Calculated properties

At the r2SCAN+U level, Cu3VO3 (space group #147) shows a volume of 11.2 Å³/atom.

According to r²SCAN, CuMgO2 (space group #12) has a volume of 9.8 Å³/atom.

According to HSE06, Mg3VO4 (space group #221) has a volume of 9.5 Å³/atom.

According to r²SCAN, Ta3V (space group Cmmm) has a volume of 17.1 Å³/atom.

According to r2SCAN+D4, BiSe3 (space group #162) has a volume of 35.0 Å³/atom.

According to r²SCAN, VMo2N3 (space group #11) (without spin polarization) has a volume of 9.5 Å³/atom.

At the r2SCAN+rVV10 level, KNa2AcBi2Se6 (space group #12) shows a volume of 29.0 Å³/atom.

At the r2SCAN+rVV10 level, Al2Te3 (space group #156) shows a volume of 29.8 Å³/atom.

At the r²SCAN level, CoMnFeCrN4 (space group #82) shows a volume of 10.6 Å³/atom.

At the r2SCAN+rVV10 level, Mo5NiP2 (space group #69) shows a volume of 13.6 Å³/atom.

At the r2SCAN+rVV10 level, Al2O2(CO3) (space group P-1) shows a volume of 10.1 Å³/atom.

According to r2SCAN+rVV10, CsRbCu4F12 (space group #4) has a volume of 14.1 Å³/atom.

According to r²SCAN, AuTaO4 (space group #11) has a volume of 12.8 Å³/atom.

According to r²SCAN, TiGeF8 (space group #148) has a volume of 12.7 Å³/atom.

At the r²SCAN level, Ba4Sm4Zn2Ni2Mn2Fe2O21 (space group #115) shows a volume of 12.6 Å³/atom.

According to r2SCAN+U, Ni3Fe8TeO18 (space group P3) has a volume of 10.2 Å³/atom.

According to r2SCAN+rVV10, CuPt3CrS5 (space group #12) has a volume of 17.8 Å³/atom.

According to HSEsol, perovskite BaZrS3 (space group #62) has a volume of 23.7 Å³/atom.

At the HSE06 level, Ra2ThO4 (space group #61) shows a volume of 20.8 Å³/atom.

At the r2SCAN+rVV10 level, GeWTe3 (space group P2/m) shows a volume of 28.8 Å³/atom.

According to r²SCAN, PrMn2GeSi (space group #107) has a volume of 18.7 Å³/atom.

At the r²SCAN level, CuMnFeO3 (space group P21/m) shows a volume of 11.3 Å³/atom.

At the HSE06 level, CuFeRh2O5 (space group #187) shows a volume of 11.2 Å³/atom.

At the r2SCAN+rVV10 level, AlSnN (space group Pmn21) shows a volume of 15.8 Å³/atom.